Simulation summary

orthorhombic In₂La (#74) was studied in DFT (r2SCAN), where its formation energy from the elements equals -0.67 eV per atom. monoclinic Y₂Sr₂Se₅ (#12) was studied in DFT (r2SCAN), where its formation energy from the elements equals -2.27 eV per atom. Within hybrid DFT (HSE06), orthorhombic Ge₃ReO₈ (#31) is found to have a formation energy from the elements of -1.60 eV per atom. In experiments on NiFe2O4 (Fd-3m), the formation enthalpy is -1081.1 kJ/mol. Within r²SCAN+U, orthorhombic NFO (#51) is found to have a formation energy from the elements of -1.58 eV per atom. orthorhombic RbN (#71) was studied in r²SCAN+rVV10, where its formation energy from the elements equals -0.13 eV per atom. Within r²SCAN+U, monoclinic bismuth nickel manganese oxide (#15) is found to have a formation energy from the elements of -1.50 eV per atom. Measurements on AlPO4 (phase not stated) find a formation enthalpy of -1733.8 kJ/mol (single crystal, 298 K). Within DFT (r2SCAN), cubic aluminium phosphate (#227) is found to have a formation energy from the elements of -2.58 eV per atom. trigonal Ti₃ScSb₄ (#164) was studied in r²SCAN+rVV10, where its formation energy from the elements equals -0.71 eV per atom. monoclinic InBiS₂ (#11) was studied in r²SCAN+rVV10, where its formation energy from the elements equals -0.56 eV per atom. Within r²SCAN+rVV10, MoSe4 (Cccm) is found to have a formation energy from the elements of -0.27 eV per atom. monoclinic Co₃B₇O₁₃Br (#9) was studied in DFT (r2SCAN), where its formation energy from the elements equals -2.19 eV per atom. Within DFT (r2SCAN), hexagonal InWCa₃As₅ (#186) is found to have a formation energy from the elements of -0.54 eV per atom. Within DFT (r2SCAN), MnThN3 (Pm-3m) is found to have a formation energy from the elements of -0.92 eV per atom. VZn2 (P6/mmm) was studied in r²SCAN+D4, where its formation energy from the elements equals -0.08 eV per atom. CuV2S4 (P-3m1) (no spin) was studied in DFT (r2SCAN), where its formation energy from the elements equals -0.82 eV per atom. Within r²SCAN+rVV10, monoclinic NbAg₂O₃ (#14) is found to have a formation energy from the elements of -1.77 eV per atom.